DFT results

Task: estimate the r2SCAN result for Au₂Pt₃Fe (C2/m, #12).
Answer: electronic density of states near the Fermi level (within about 0.4 eV) 0.639 states/eV per atom, near-EF spin polarization -41.31 %, largest local spin magnetic moment μ_spin 3.396 Bohr magnetons and E_mix (ref. FePt₅ and FeAu₅, both C2/m) 14.07 meV/atom

Q: What does PBEsol+D3 give for MgCaS₂O₈ (P3̄m1, #164)?
A: The V/N is 12.2 Å³/atom.

Task: estimate the rVV10 result for ScBr₂I (C2/m, #12).
Answer: V/N 33.2 Å³/atom

Task: estimate the r2SCAN result for YIn3Te4 (R-3m).
Answer: electronic density of states near the Fermi level (within about 0.4 eV) 0.274 states/eV per atom

Task: estimate the PBEsol result for Cs substituting for Fr in Fr2CoF6 (Fm-3m) (12.5% Cs).
Answer: electronic density of states near the Fermi level (within about 0.4 eV) 0.483 states/eV per atom, near-EF spin polarization -91.05 %, net spin magnetic moment per cell 4 Bohr magnetons and largest local spin magnetic moment μ_spin 0.770 Bohr magnetons

Q: What does r2SCAN give for a Pd_W center in WBa₂O₅ (Pnma, #62) (1 in every 4 substituted)?
A: The net spin magnetic moment per cell is 2 Bohr magnetons and the largest local spin magnetic moment μ_spin is 0.481 Bohr magnetons.

Q: What does PBEsol give for Al substituting for Si in TiNi2Si2 (I4/mmm) (5.56% Al)?
A: The electronic density of states near the Fermi level (within about 0.4 eV) is 0.688 states/eV per atom.

Q: What does r2SCAN+D3(BJ) give for cubic ZrCaF₆ (001) (Fm3̄m, #225) (12.8 Å thick film)?
A: The electron affinity χ is 2.55 eV.